At the r2SCAN ΔSCF on r2SCAN+rVV10 geometries level, an N atom (bonded to 2 C and Hf; N-C 1.45 Å, N-Hf 2.07 Å; one of 2 alike) of intact adsorbed Hf(NMe2)4 on hydroxylated monoclinic (-111) HfO2 with surface densities of 2.3 × 10¹⁴ cm⁻² terminal OH, 2.3 × 10¹⁴ cm⁻² bridging OH and 2.3 × 10¹⁴ cm⁻² H2O (0.76 nm⁻² coverage) (remark: its lab check passed, but had no case like this; at best metastable, as a reacted form is lower; a bond of the surface opens) shows a binding energy Eb of the nitrogen 1s level with respect to the vacuum level of the surface without adsorbates (calibrated to one measured line) of 402.16 eV. At the PBEsol ΔSCF on r2SCAN+rVV10 geometries level, a surface N atom (bonded to 3 Si; 2.0 Å below the adsorbate-free surface's top heavy atom; N-Si 1.74 to 1.78 Å; one of 2 alike) beside reacted InMe3 (split into CH3In (on N) and 2 × CH3 (on Si)) on β-Si3N4 (10-10) surface without adsorbates (0.76 nm⁻² coverage) (remark: its lab check passed, but had no case like this; other products may be lower) shows a binding energy Eb of the nitrogen 1s level with respect to the vacuum level of the surface without adsorbates (calibrated to one measured line) of 403.53 eV and a N 1s core-level shift with respect to the substrate line of -0.13 eV. According to r2SCAN ΔSCF on r2SCAN+rVV10 geometries, an N atom (bonded to H and 2 C) of intact adsorbed imidazole on ZrO2(-111) (monoclinic, hydroxylated, bridging OH at 4.5 nm⁻²) (0.75 nm⁻² coverage) (remark: its lab check passed, but had no case like this) has a binding energy Eb of the nitrogen 1s level with respect to the vacuum level of the surface without adsorbates (calibrated to one measured line) of 406.57 eV. At the HSE06 ΔSCF on r2SCAN+rVV10 geometries level, an N atom (in a molecule with no bond to the surface; bonded to 2 C and Mo; one of 2 alike) of intact adsorbed Mo(NtBu)2(NMe2)2 on hydroxyl-terminated α-Al2O3(0001) at a bridging OH coverage of 15.3 nm⁻² (0.73 nm⁻² coverage) (remark: its lab check passed, but had no case like this) shows a binding energy Eb of the nitrogen 1s level with respect to the vacuum level of the surface without adsorbates (calibrated to one measured line) of 402.44 eV. According to RPBE ΔSCF on r2SCAN+rVV10 geometries, an N atom (in C8H20N2Si; bonded to H, C and Si, and to Ru of the surface) of reacted SiH2(NHtBu)2 (split into C8H20N2Si (on O and Ru) and 2 × H (on Ru)) on (2×2)-O/Ru(0001) (0.25 ML, hcp hollow) (0.57 nm⁻² coverage) (remark: its lab check passed, but had no case like this; other products may be lower) has an EB(N 1s) (EF = 0, calibrated to one experimental line) of 398.34 eV. At the HSE06 ΔSCF on r2SCAN+rVV10 geometries level, an N atom (bonded to 3 H, and to Ga of the surface; donating an H bond to N) of intact adsorbed NH3 on clean (10-10) surface of GaN (1.01 nm⁻² coverage) (remark: its lab check passed, but had no case like this) shows a binding energy Eb of the nitrogen 1s level with respect to the vacuum level of the surface without adsorbates (calibrated to one measured line) of 405.73 eV and a N 1s core-level shift with respect to the substrate line of 3.95 eV. At the r2SCAN ΔSCF on r2SCAN+rVV10 geometries level, an N atom (in F4H3N2W; bonded to 2 H, N and W) of the adsorbed product of the step O-WF5* + N2H4 → O-WF4(NHNH2)* + HF (earlier: WF6 binds at O-H and loses F as HF) on hydroxylated α-cristobalite SiO2(101) (single silanols, 4.9 OH/nm²) (0.61 nm⁻² coverage) (remark: its lab check passed, but had no case like this; the product may have lower forms) shows a binding energy Eb of the nitrogen 1s level with respect to the vacuum level of the surface without adsorbates (calibrated to one measured line) of 407.69 eV. At the RPBE ΔSCF on r2SCAN+rVV10 geometries level, a surface N atom (bonded to 3 Ti, and to Ti of the adsorbate; 0.1 Å above the adsorbate-free surface's top heavy atom) beside the adsorbed product of the step N-H* + TiF4 → N-TiF3* + HF on TiN(111), with a full layer of NH in the places of the next N (coverage 1.08 per nm²) (remark: its lab check passed, but had no case like this; an idealized termination; the product may have lower forms) shows an EB(N 1s) (EF = 0, calibrated to one experimental line) of 396.47 eV and a N 1s core-level shift with respect to the substrate line of -0.75 eV.